DFT results

[PET-OMAD-S (machine-learned potential)] Al3B3P4As2 in P3m1: volume = 16.5 Å³ per atom